compound & space group & case & functional & S (n-type, 10²⁰ cm⁻³, 300 K, τ ∝ 1/DOS) [μV K⁻¹] & S (p = 10²⁰ cm⁻³, T = 300 K, τ⁻¹ ∝ DOS) [μV K⁻¹] \\
\hline
CuSbTeSe & R3m & temperature: 300, bands: hse06, doping: 20 & Boltzmann transport with scattering in proportion to the density of states (r²SCAN's bands fitted to HSE06's, with spin-orbit coupling) & 12 & -43 \\
Sn$_3$Ge & Pmn2$_1$, #31 & temperature: 300, bands: hse06, doping: 20 & Boltzmann transport with scattering in proportion to the density of states (r²SCAN's bands fitted to HSE06's, with spin-orbit coupling) & -2 & 21 \\
Ac$_2$BiO$_2$ & Cmce, #64 & temperature: 300, bands: hse06, doping: 20 & Boltzmann transport with scattering in proportion to the density of states (r²SCAN's bands fitted to HSE06's, with spin-orbit coupling) & -166 & 156 \\
Li$_2$LaScCd$_2$Sb$_4$ & P$\bar{3}$m1, #164 & temperature: 300, bands: hse06, doping: 20 & Boltzmann transport with scattering in proportion to the density of states (r²SCAN's bands fitted to HSE06's, with spin-orbit coupling) & -133 & 3 \\
HfTeS & C2/m, #12 & temperature: 300, bands: hse06, doping: 20 & Boltzmann transport with scattering in proportion to the density of states (r²SCAN's bands fitted to HSE06's, with spin-orbit coupling) & 48 & 42 \\